DFT results

crystal, space group, method, remark, calculated band gap [eV], experimental value
SmPdSi, Pnma, r2SCAN, 4f levels left out, 0.00, -
CdGa₂Se₂S₂, C2, HSE06, -, 2.79, "CdGa2Se2S2 (phase not stated): band gap = 2.67 eV (300 K, direct, absorption)"
Fe2(PO4)3, R-3c, HSE06, -, 0.39, -
Ca₂PdInO₆, P2₁/c, HSE06, -, 0.00, -
Ba(SH)₂, Pnma, r2SCAN, -, 3.72, -
RbScPo₂, R-3m, r2SCAN+rVV10, -, 0.91, -
Y₄AgGa₃, P4/mmm, r2SCAN, -, 0.00, -
BaSr₂BiO₆, P2₁/c, HSE06, -, 0.12, -